Simulation summary

r2SCAN on r2SCAN+rVV10 geometries gives a free-standing (001) film of 6 cation layers cut from monoclinic (P21/c) HfO2 (2×1 cell, bare, doped with 1 Be for Hf and 1 O vacancy per 53 Å² cell, dopants in the middle layers) (remark: not checked against measurements; the doped film is only metastable) a solution energy (taking up wurtzite BeO and giving off monoclinic HfO2) of 2.820 eV per Be and a magnitude of the change on doping in the vacuum-level step of 0.97 eV.